Calculated properties

sodalite-type Ca₄Al₆O₁₃, substitutional silver on the calcium site, site fraction 1/8 by DFT-PBEsol -> net μ_spin per cell 0.999 Bohr magnetons, largest local spin magnetic moment μ_spin 0.373 Bohr magnetons
Ag6GeSO8 [I41/amd], Te substituting for Ag (5-fold site), 1 in 12 by EV93 -> net μ_spin per cell 1 Bohr magnetons, largest local spin magnetic moment μ_spin 0.255 Bohr magnetons
Co5Pt2Pd [I4/mmm], Fe substituting for Co (next to 6 Co, 2 Pd and 4 Pt), 1 in 20 by r2SCAN+rVV10 (remark: doubtful: the cells may differ in a second way, such as a distortion that only some of them made, so their differences needn't come from the stated change) -> net μ_spin per cell 45.78 Bohr magnetons
Ag3NO3Se [R3c], Sb substituting for Se, 1 in 4 by DFT (LDA) (remark: doubtful) -> net μ_spin per cell 0.000 Bohr magnetons, largest local spin magnetic moment μ_spin 0.000 Bohr magnetons
BaO₃ [Aea2], substitutional phosphorus on the oxygen site (5-fold site), 4.17% P doping by DFT-PBEsol -> net μ_spin per cell 1 Bohr magnetons, largest local spin magnetic moment μ_spin 0.109 Bohr magnetons
MnS₂, substitutional iron on the manganese site in a sheet, 14.3% Fe doping by DFT (LDA) -> net μ_spin per cell 16 Bohr magnetons, largest local spin magnetic moment μ_spin 2.449 Bohr magnetons
AgBC4N4 [P-43m], Ru substituting for Ag, 1 in 4 by DFT-PBEsol -> net μ_spin per cell 3 Bohr magnetons, largest local spin magnetic moment μ_spin 1.575 Bohr magnetons
MgNiO₃ [R3̄], neutral hydrogen interstitial, calculated in a cell of 40 atoms by DFT (r2SCAN) -> net μ_spin per cell 1 Bohr magnetons, largest local spin magnetic moment μ_spin 0.850 Bohr magnetons
HfSnPt₂Se₈ [P2/m], substitutional iron on the platinum site (site 2 of 2), site fraction 1/4 by DFT (LDA) -> net μ_spin per cell 1.926 Bohr magnetons, largest local spin magnetic moment μ_spin 1.873 Bohr magnetons
GeBi₂Te₄ [R3̄m], substitutional palladium on the germanium site, site fraction 1/4 by rVV10 (remark: doubtful: the moment doesn't fit the electron count, so bands are partly filled on this k-mesh) -> net μ_spin per cell 0.551 Bohr magnetons, largest local spin magnetic moment μ_spin 0.166 Bohr magnetons
HgZn₂S₂Te [P3m1], substitutional antimony on the tellurium site (next to 4 Zn), site fraction 1/8 by DFT (LDA) (remark: doubtful) -> net μ_spin per cell 0.000 Bohr magnetons, largest local spin magnetic moment μ_spin 0.000 Bohr magnetons
delafossite CuAlO₂ [R3̄m], substitutional palladium on the aluminum site, site fraction 1/13 by HLE16 -> net μ_spin per cell 1.001 Bohr magnetons, largest local spin magnetic moment μ_spin 0.549 Bohr magnetons
stannite-type Cu₂CdSnS₄, substitutional palladium on the copper site, site fraction 1/8 by hybrid DFT (HSE06) (remark: doubtful) -> net μ_spin per cell 1 Bohr magnetons, largest local spin magnetic moment μ_spin 0.468 Bohr magnetons
YSeF [P4/nmm], neutral vacant selenium site, calculated in a cell of 24 atoms by DFT (LDA) (remark: doubtful) -> net μ_spin per cell 0.222 Bohr magnetons, largest local spin magnetic moment μ_spin 0.052 Bohr magnetons
Li₂HgSiSe₄ [I4̄2m], neutral vacant lithium site, calculated in a cell of 32 atoms by r2SCAN+rVV10 (remark: doubtful) -> net μ_spin per cell 0.334 Bohr magnetons, largest local spin magnetic moment μ_spin 0.039 Bohr magnetons
RbAgZnSe₂ [C2/m], substitutional lead on the silver site, site fraction 1/6 by DFT (r2SCAN) -> net μ_spin per cell 1 Bohr magnetons, largest local spin magnetic moment μ_spin 0.320 Bohr magnetons